Calculated properties

According to AM05, Pb2Mg2S3Se [Pmm2] has a mean electron effective mass of 0.47 electron masses.

According to r2SCAN+rVV10, Al3NO3 [R-3m] has a volume of 9.0 Å³ per atom.

Measurements on ZnO (P63mc) find a band gap of 3.2 eV (300 K). According to HISS, rock-salt ZnO [Fm-3m] has a calculated smallest direct gap of 5.108 eV.

According to PBEsol+SOC, HfMn4Zn [F-43m] has a calculated band gap of 0.00 eV.